First-principles data

Formula & Space group & System & Theory & Remark & Result \\
\hline
bare Si(100), with buckled dimers (p(2×2)) & - & C atom (bonded to 2 H and 2 C) of intact adsorbed EtCOOH, coverage 0.85 per nm² & r2SCAN+rVV10 & - & shortest C–H bond 1.09 Å; longest C–H bond length 1.10 Å; minimum bond distance r_min(C–C) 1.51 Å; d_max(C–C) 1.52 Å; Δz above the uppermost heavy atom of the adsorbate-free surface 2.4 Å \\
one-SH-one-H-per-dimer Ge(100)-(2×1) with all SH on the same side of the row & - & etch step (*Ge)2(*GeH)Ge(SH) + HF(g) + HF(g) → (*Ge)2(*GeH)GeF + HF(g) + H2S(g) (HF replacing SH, with a second HF as the proton's relay), at a site where one Ge atom starts bonded to S at 2.26, Ge at 2.45, Ge at 2.46, Ge at 2.50 Å, 1.28 nm² cell & transition-state theory on ωB97M-V//r2SCAN+rVV10 with a CCSD(T) cluster correction & r2SCAN+rVV10 missed its lab check on barriers; the products lie above the transition state & base-10 logarithm of the forward rate constant in s⁻¹ at 25 °C, with the adsorbed state as the initial state -5.3; base-10 logarithm of the forward rate constant in s⁻¹ at 250 °C, with the adsorbed state as the initial state 2.1; base-10 logarithm of the forward rate constant in s⁻¹ at 600 °C, with the adsorbed state as the initial state 6.0 \\
Si0.5Ge0.5(100)-p(2×2) (clean, asymmetric-dimer model) & - & reacted SiMe2(NMe2)2 (split into C4H12NSi (on Ge and Si) and C2H6N (on Si)), coverage 0.82 per nm² & r2SCAN on r2SCAN+rVV10 geometries & one random arrangement of the alloy; other products may be lower & vacuum level (VL) shift due to the adsorbate, referenced to the adsorbate-free surface -1.30 eV \\
near-interface oxygen vacancy in a-HfO2/a-InGaZnO4 & - & 6.7 Å into the amorphous InGaZnO4 from interface 2, total charge 0, reaction: the O vacancy + H2 → 2 H on its cations & HSE06 hybrid DFT & one path at one site in one model; may include a change elsewhere in the stack; not checked against measurements & ETS − E(site⁰) − E(H2, gas) 1.57 eV \\
*CH3CHCH → *CH3CHC + *H on Al3Ti(110) (Al-terminated) & - & - & harmonic transition-state theory on RPBE//rev-vdW-DF2 & - & log10 k_fwd (s⁻¹) at 200 °C 9.6; log10 k_fwd (s⁻¹) at 300 °C 10.2; log10 k_fwd (s⁻¹) at 400 °C 10.7; log10 of the reverse rate constant in s⁻¹ at 300 °C, per site at unit coverages 12.0 \\
molybdenum deposition on a Mo(110) substrate by thermal ALD with sequential CpMo(NO)(CO)2 and CH3CH2OH exposures & - & doses: 10 Pa for 2 s then 100 Pa for 10 s, with 5 s purges & a mean-field microkinetic model on r2SCAN+rVV10//rev-vdW-DF2 (worse than guessing on published processes) & this model missed its lab check; the model has no sink for the precursor's carbon, so any that stays limits growth; no growth of Mo, with solid C favoured; that may be false, as this functional puts deposition too far uphill & net growth per cycle (GPC) of Mo at 100 °C 0.00 atoms/nm²; net growth per cycle (GPC) of Mo at 200 °C 0.00 atoms/nm²; net growth per cycle (GPC) of Mo at 300 °C 0.00 atoms/nm²; net growth per cycle (GPC) of Mo at 400 °C 0.00 atoms/nm² \\
gas-phase dissociative ionization e⁻ + AlMe2(OtBu) → AlMe(OtBu) + CH3⁺ + 2 e⁻ & - & - & r2SCAN-D4//ωB97X-D3(BJ) & not checked against measurements & 0 K thermochemical limit for the reaction 13.38 eV \\
Mn(CO)4⁻ + I dissociation channel of electron attachment to an isolated MnI(CO)4 molecule & - & - & B2GP-PLYP-D3(BJ)//ωB97X-D3(BJ) & not checked against measurements; the double hybrid and the other functionals disagree & 0 K thermochemical limit for the reaction -0.52 eV \\
quartz (SiO2) & P3221, #154 & O-site C adjacent to Si-site Mg, charge 0, spin 1, about C1 symmetry, nucleus: Si with 4 O at 1.59 to 1.69 Å, 2.75 Å from the atom with the most spin & r2SCAN on HSE06 geometries & the ground state is unsure & site spin magnetisation (Voronoi-cell integration) 0.019 electrons \\
bare Ru(0001) surface & - & C atom (bonded to H, 2 C and Ru; one of 5 alike) of intact adsorbed RuCpEt(CO)2, coverage 0.99 per nm² & r2SCAN ΔSCF on r2SCAN+rVV10 geometries & not checked against measurements; at best metastable, as a reacted form is lower & core-level C 1s binding-energy shift (relative to C bonded to H, 2 C and Ru in gaseous RuCpEt(CO)2, after adding the adsorbate-free surface's work function) -1.19 eV; initial-state part of the C 1s shift (relative to C bonded to H, 2 C and Ru in gaseous RuCpEt(CO)2, after adding the adsorbate-free surface's work function) 1.08 eV; final-state (screening) part of the C 1s shift (relative to C bonded to H, 2 C and Ru in gaseous RuCpEt(CO)2, after adding the adsorbate-free surface's work function) -2.27 eV \\
cubic diamond (C) & - & Mg substitutional, charge +1, 3 unpaired electrons, no free-carrier scattering, 1e20 defects/cm³ & r2SCAN + T-matrix and Boltzmann transport & this method missed its lab check on dopants that give free carriers; leaves out scattering by the defect's spin or reorientation & phonon thermal conductivity at room temperature with the defect's mass mismatch but unchanged force constants 1210 W m-1 K-1; LTC at room temperature with the defect modelled solely by changes in interatomic force constants 649 W m-1 K-1 \\
the gas-phase dissociative electron attachment e⁻ + Hf(OEt)4 → Hf(OEt)3⁻ + OEt & - & - & B2GP-PLYP-D3(BJ)//ωB97X-D3(BJ) & not checked against measurements; a structure keeps a stray imaginary mode & 0 K thermochemical limit for the reaction 4.81 eV \\
gas-phase dissociative ionization e⁻ + Hf(NH2)2(NMe2) → Hf(NH2)(NMe2) + NH2⁺ + 2 e⁻ & - & - & CCSD(T)//ωB97X-D3(BJ) & not checked against measurements & 0 K thermochemical limit for the reaction 15.29 eV \\
pristine Cu(111) & - & reaction Ru(tmm)(CO)3 → Ru(tmm)(CO)2* + CO* (Ru(tmm)(CO)3 = tricarbonyl(trimethylenemethane)ruthenium) at a full inhibitor layer of trichloro(propyl)silane (bound by Si(nPr)Cl3 → SiC3H7Cl2* + Cl*; 2.0 per nm²), 1.48 nm² cell, gas at 10 Pa & transition-state theory on r2SCAN+rVV10 & not checked against measurements; a spectator ligand has slipped on or left its metal; the inhibitors move aside, over an unknown barrier; the product can fall back, so it assumes a further step that takes 1 s; with estimated vibrations & log10 of the net rate per site in s⁻¹ at 150 °C, for this reaction in the absence of competing ones -29.9; log10 of the net rate per site in s⁻¹ at 250 °C, for this reaction in the absence of competing ones -26.7; log10 of the net rate per site in s⁻¹ at 350 °C, for this reaction in the absence of competing ones -24.5 \\
hydroxylated (-111) surface of monoclinic HfO2 with 2.3 terminal and 2.3 bridging OH groups per nm² & - & C atom (in C4H10Al; bonded to 2 H, C and Al; C-C 1.54 Å, C-Al 1.97 Å) of the adsorbed product of the step O-H* + AlEt3 → O-AlEt2* + C2H6, coverage 0.76 per nm² & HSE06 ΔSCF on r2SCAN+rVV10 geometries & not checked against measurements; the product may have lower forms & core-level shift (CLS) of C 1s relative to carbon bonded to 2 H, one C and one Al in the free AlEt3 molecule -1.05 eV \\
gas-phase reaction between NiCl2 and CH3 yielding NiCl and CH3Cl by abstraction & - & - & r2SCAN-D4//ωB97X-D3(BJ) & the same calculation in ωB97M-V missed its lab check on activation energies & transition-state enthalpy at 298 K (relative to the separated reactants, doublet path, step 1 of 2) -32.9 kJ/mol \\
gas-phase silylation Cu(iPr-amd) + SiH4 → Cu(SiH3) + HiPr-amd & - & HiPr-amd: N,N'-diisopropylacetamidine, iPr-amd: N,N'-diisopropylacetamidinate & ωB97X-D3(BJ) & - & entropy change from separated reactants to the transition state on the singlet potential energy surface at 298 K and 1 bar -155.3 J/(mol K); zero-point energy correction to the activation enthalpy from separated reactants (singlet pathway) -0.4 kJ/mol \\
O solute at the 52.2° asymmetric Σ75 (3 -4 0)/(2 -11 10) boundary in RuAl (CsCl structure) & - & lowest arrangement found, 3.0 solute atoms per nm² & r2SCAN meta-GGA & - & minimum O-Al distance 1.78 Å; avg. Bader charge (O solutes) -1.60 e; average Voronoi volume of the O solute atoms 10.8 Å3 \\
a-InGaZnO4 cooled at a rate of 270 × 10¹² K/s & - & O atom (bonded to 2 Ga and 2 Zn at 1.84 to 2.04 Å), defect-free, quenched sample 6 & HSE06 on r2SCAN geometries & such values missed their lab check; a learned potential made the glass & electric quadrupole coupling constant C_Q of the O-17 nucleus -3.31 MHz \\
amorphous Ga2O3 & - & O atom (bonded to 3 Ga at 1.82 to 1.93 Å), defect-free, quenched sample 2 & LAK on r2SCAN geometries & such values missed their lab check; a learned potential made the glass & electric quadrupole coupling constant C_Q of the O-17 nucleus 6.09 MHz \\
rutile TiO2 & - & Ti-site Al, charge -1, atom: O with 1 Al at 1.91 Å and 2 Ti at 1.92 to 1.94 Å, 1.9 Å from the defect & r2SCAN meta-GGA & - & ground-state Bader charge of O -1.28 e; defect-induced change in the Bader charge on oxygen -0.11 e \\
α-Al2O3 (0001) (hydroxylated, bridging OH: 15.3 nm⁻²) & - & Al atom (bonded to 3 Br, and to 3 O of the surface) of intact adsorbed AlBr3, coverage 0.73 per nm² & r2SCAN ΔSCF on r2SCAN+rVV10 geometries & its lab check passed, but had no case like this & Al 2p3/2 binding energy shift relative to the substrate peak 1.26 eV; Al 2p3/2 initial-state shift vs. the substrate line 1.50 eV; final-state contribution to the Al 2p3/2 core-level shift relative to the substrate peak -0.24 eV \\
amorphous In-Zn oxide (In:Zn = 1:1) & - & O atom (bonded to 4 Zn at 1.93 to 2.04 Å), defect-free, quenched sample 3 & LAK on r2SCAN geometries & such values missed their lab check; a learned potential made the glass & electric quadrupole coupling constant C_Q of the O-17 nucleus 2.35 MHz \\
clean (100) surface of TiN & - & O atom (bonded to C, and to Ti of the surface) of intact adsorbed butanal, coverage 0.86 per nm² & PBEsol ΔSCF on r2SCAN+rVV10 geometries & not checked against measurements & core-level O 1s binding-energy shift (relative to O bonded to C in gaseous butanal, after adding the adsorbate-free surface's work function) -4.76 eV \\
amorphous mixed oxide of indium, gallium and zinc in the atomic proportions 1:3:2 & - & Zn atom (bonded to 4 O at 1.92 to 2.02 Å), defect-free, quenched sample 3 & r2SCAN meta-GGA & such values missed their lab check; a learned potential made the glass; the sign means little, as η is near 1 & nuclear quadrupole coupling constant C_Q of ⁶⁷Zn -14.1 MHz; quadrupolar asymmetry 0.97 \\
gaseous WO(NH2NH)Cl3 & - & - & ωB97X-D3(BJ) & - & electric dipole magnitude 7.17 D \\
gas-phase ligand exchange between Si(CH3)4 and Si2H6 to form SiH(CH3)3 and CH3SiH2SiH3 & - & - & ωB97X-D3(BJ) & - & Si–C interatomic distance for the bond that reacts in the first reactant 1.88 Å; Mayer bond order in reactant 1 of the Si–C bond involved in the reaction 1.12; Hirshfeld partial charge on the Si atom of the first reactant 0.39 e; second reactant's reacting Si–H bond length 1.49 Å; Si–H Mayer bond order in the second reactant (reacting bond) 0.95; Hirshfeld partial charge on Si at the reaction site of the second reactant 0.2 e \\
gas-phase reaction Bi(OEt)3 → BiH(OEt)2 + MeCHO & - & - & transition-state theory on ωB97M-V//PBE0-D3(BJ) & not checked against measurements & common logarithm of the unimolecular rate coefficient in the high-pressure limit (s⁻¹), 200 °C -5.1; common logarithm of the unimolecular rate coefficient in the high-pressure limit (s⁻¹), 300 °C -1.9; common logarithm of the unimolecular rate coefficient in the high-pressure limit (s⁻¹), 400 °C 0.3 \\
gaseous Mo(PF3)3 & - & name: tris(trifluorophosphine)molybdenum & ωB97M-V//ωB97X-D3(BJ) & - & cation energy change on optimisation from the neutral molecule's geometry -0.78 eV; anion energy change on optimisation from the neutral molecule's geometry -0.21 eV \\
vacancy–substitutional complex V_S–Co_W in a freestanding 2H-WS2 sheet & - & - & rev-vdW-DF2 & such values missed their lab check & E(-/2-) - E_VBM 2.61 eV; E_CBM - E(-/2-) -0.75 eV; charge-state transition energy E(-1/-2) on the absolute vacuum scale -3.32 eV \\
substrate-free Hf0.5Zr0.5O2 film with a thickness of 2 cation layers, cut parallel to the (010) plane of the polar Pca21 crystal & - & polar axis c, Hf and Zr in alternate planes, with 2 H2O taken up on each face per 27 Å² cell & HSE06 on r2SCAN+rVV10 geometries & the same calculation in r2SCAN+rVV10 missed its lab check & surface energy per unit area (mean of both faces, relative to the crystal and free H2O at 0 K) -0.03 J/m2 \\
additional magnesium atom in the amorphous Ta2O5 matrix & - & charge +2, Fermi level at mid-gap, mean over cells' lowest sites & DD-PBE0 on r2SCAN geometries & not checked against measurements; a learned potential made the glass & E_sol vs. isolated Mg atom -6.38 eV \\